| crystal | symmetry | system | functional | remark | result |
|---|---|---|---|---|---|
| Mg4Cd2Y3Ag3 | Imm2 | - | DFT-LDA | doubtful: it includes the strain energy of another functional's geometry | energy of mixing from Mg2YAg and Cd2YAg in the F-43m structure 3.341 meV/atom |
| Hf6In2N | Fm-3m | neutral In vacancy, 36-atom cell | DFT (PBEsol) | - | density of states within about 0.4 eV of the Fermi level 0.859 states/eV per atom |
| MgHf3N | Cmcm | (110) surface, 6.3 Å film | r2SCAN meta-GGA | - | work function 3.37 eV |
| Pb4SSeTe2(010) surface | C2/m | film 8.8 angstroms in thickness | HSE06 hybrid DFT | - | ionization potential 5.08 eV |